Formula & System & Method & Isotropic ¹³C hyperfine coupling constant [MHz] & Axial component b of the carbon-13 hyperfine tensor (A∥ = a + 2b) [MHz] & Atomic spin population (Voronoi partitioning) [electrons] \\
\hline
4H-SiC & Si$_{\mathrm{C}}$-V$_{\mathrm{C}}$, 4H polytype, charge +1, spin 1/2, on the quasi-cubic site of C and the quasi-cubic site of C, about C1 symmetry, nucleus: C with 4 Si at 1.86 to 1.90 Å, 3.78 Å from the atom with the most spin & DD-PBE0 on HSE06 geometries & 19.4 & 5.14 & 0.046 \\